Ta2La3N5Se2 (No. 139), (103) surface plane, terminated by half a layer of La over Se, from the bulk band edges | r2SCAN | electron affinity χ 4.3 eV
MgTiIrAl (F-43m), (100) surface, ending in half a plane of TiAl over MgIr, from the bulk band edges | HSE06 | electron affinity χ 1.9 eV
β-CdP2, (001) surface plane, terminated by Cd over P, from the bulk band edges | r2SCAN | electron affinity χ 3.1 eV
HfSe2 (No. 166), (0001) surface plane, terminated by Se over Hf, from the bulk band edges | r2SCAN+rVV10 | electron affinity χ 5.2 eV